{"compound": "HfN", "space_group": "Fm-3m", "system": "Ni on Hf's site", "method": "RPBE on r²SCAN geometries", "remark": "not checked against measurements", "solution energy of Ni relative to bulk Ni and bulk Hf [eV]": 2.66}
{"compound": "Ta₂AlC", "space_group": "P6₃/mmc, hexagonal", "system": "Ru dopant on a Ta site", "method": "RPBE on r²SCAN geometries", "remark": "not checked against measurements", "solution energy of Ru relative to bulk Ru and bulk Ta [eV]": 1.48}
{"compound": "Ni3Si", "space_group": "Pm-3m", "system": "interstitial O, most stable site, O next to 1 Si and 3 Ni, O taken from O2 gas", "method": "r²SCAN", "remark": "not checked against measurements", "solution energy without ZPE correction [eV]": 1.00, "solution energy E_sol including zero-point energy [eV]": 1.06}
{"compound": "molybdenum monocarbide (MoC)", "space_group": "P6̄m2, hexagonal", "system": "interstitial Al", "method": "r²SCAN", "remark": "not checked against measurements", "Al defect formation energy (reference: elemental bulk Al) [eV]": 5.51}